Simulation summary

monoclinic HgZn2Se3 (space group Cc), hole carriers | r2SCAN with spin–orbit coupling (remark: The undoped crystal's own electrons and holes change the coefficient by 10 μV/K or more up to 10¹⁸ per cm³ at 900 K, and the second set's often at heavier doping and lower temperature too. Those values hang on the gap, and on giving electrons and holes the same relaxation time. r2SCAN usually makes a gap too narrow. HSE06 gives these bands a gap of 1.32 eV) | thermoelectric power at 900 K and a carrier density of 1e+18 cm⁻³ 511 μV/K | thermoelectric power at 900 K and a carrier density of 1e+19 cm⁻³ 472 μV/K | thermoelectric power at 900 K and a carrier density of 1e+20 cm⁻³ 282 μV/K | thermoelectric power at 900 K and a carrier density of 1e+21 cm⁻³ 126 μV/K
Cs2B12H12 (space group Fm-3), electrons | HSE06 with spin–orbit coupling | thermoelectric power at 900 K and a carrier density of 1e+18 cm⁻³ -566 μV/K | thermoelectric power at 900 K and a carrier density of 1e+19 cm⁻³ -368 μV/K | thermoelectric power at 900 K and a carrier density of 1e+20 cm⁻³ -182 μV/K | thermoelectric power at 900 K and a carrier density of 1e+21 cm⁻³ -44 μV/K
half-Heusler MgCuBi, hole carriers | HSE06 with spin–orbit coupling | thermoelectric power at 900 K and a carrier density of 1e+18 cm⁻³ -8 μV/K | thermoelectric power at 900 K and a carrier density of 1e+19 cm⁻³ -8 μV/K | thermoelectric power at 900 K and a carrier density of 1e+20 cm⁻³ -7 μV/K | thermoelectric power at 900 K and a carrier density of 1e+21 cm⁻³ -1 μV/K
BaCaAg2P2 (space group P-3m1), holes | HSE06 with spin–orbit coupling | thermoelectric power at 900 K and a carrier density of 1e+18 cm⁻³ 221 μV/K | thermoelectric power at 900 K and a carrier density of 1e+19 cm⁻³ 306 μV/K | thermoelectric power at 900 K and a carrier density of 1e+20 cm⁻³ 155 μV/K
SrGeF6 (space group Fm-3m), holes | HSE06 with spin–orbit coupling (remark: The holes are so heavy that they may hop rather than move in bands, which the calculation assumes) | thermoelectric power at 900 K and a carrier density of 1e+18 cm⁻³ 916 μV/K | thermoelectric power at 900 K and a carrier density of 1e+19 cm⁻³ 718 μV/K | thermoelectric power at 900 K and a carrier density of 1e+20 cm⁻³ 520 μV/K | thermoelectric power at 900 K and a carrier density of 1e+21 cm⁻³ 320 μV/K
CaCN2 (space group R-3m), electrons | HSE06 with spin–orbit coupling | thermoelectric power at 900 K and a carrier density of 1e+18 cm⁻³ -581 μV/K | thermoelectric power at 900 K and a carrier density of 1e+19 cm⁻³ -384 μV/K | thermoelectric power at 900 K and a carrier density of 1e+20 cm⁻³ -199 μV/K | thermoelectric power at 900 K and a carrier density of 1e+21 cm⁻³ -100 μV/K
monoclinic Ag2Al2Te3S (space group C2), hole carriers | r2SCAN with spin–orbit coupling | thermoelectric power at 900 K and a carrier density of 1e+18 cm⁻³ 697 μV/K | thermoelectric power at 900 K and a carrier density of 1e+19 cm⁻³ 500 μV/K | thermoelectric power at 900 K and a carrier density of 1e+20 cm⁻³ 310 μV/K | thermoelectric power at 900 K and a carrier density of 1e+21 cm⁻³ 150 μV/K
NaCl-type erbium antimonide, electron transport | HSE06 | thermoelectric power at 900 K and a carrier density of 1e+18 cm⁻³ -13 μV/K | thermoelectric power at 900 K and a carrier density of 1e+19 cm⁻³ -13 μV/K | thermoelectric power at 900 K and a carrier density of 1e+20 cm⁻³ -15 μV/K | thermoelectric power at 900 K and a carrier density of 1e+21 cm⁻³ -24 μV/K
CaSn2O4 (space group Imma), electrons | r2SCAN with spin–orbit coupling | thermoelectric power at 900 K and a carrier density of 1e+18 cm⁻³ -670 μV/K | thermoelectric power at 900 K and a carrier density of 1e+19 cm⁻³ -473 μV/K | thermoelectric power at 900 K and a carrier density of 1e+20 cm⁻³ -284 μV/K | thermoelectric power at 900 K and a carrier density of 1e+21 cm⁻³ -116 μV/K
cubic potassium hexafluoroaluminate (space group Fm-3m), hole carriers | r2SCAN with spin–orbit coupling (remark: The holes are so heavy that they may hop rather than move in bands, which the calculation assumes) | thermoelectric power at 900 K and a carrier density of 1e+18 cm⁻³ 909 μV/K | thermoelectric power at 900 K and a carrier density of 1e+19 cm⁻³ 710 μV/K | thermoelectric power at 900 K and a carrier density of 1e+20 cm⁻³ 512 μV/K | thermoelectric power at 900 K and a carrier density of 1e+21 cm⁻³ 312 μV/K
Ca5(BO3)3F (space group Cm), electrons | HSE06 with spin–orbit coupling | thermoelectric power at 900 K and a carrier density of 1e+18 cm⁻³ -565 μV/K | thermoelectric power at 900 K and a carrier density of 1e+19 cm⁻³ -368 μV/K | thermoelectric power at 900 K and a carrier density of 1e+20 cm⁻³ -181 μV/K | thermoelectric power at 900 K and a carrier density of 1e+21 cm⁻³ -41 μV/K
orthorhombic molybdic oxide (space group Cmcm), electron transport | HSE06 with spin–orbit coupling | thermoelectric power at 900 K and a carrier density of 1e+18 cm⁻³ -565 μV/K | thermoelectric power at 900 K and a carrier density of 1e+19 cm⁻³ -390 μV/K | thermoelectric power at 900 K and a carrier density of 1e+20 cm⁻³ -200 μV/K | thermoelectric power at 900 K and a carrier density of 1e+21 cm⁻³ -54 μV/K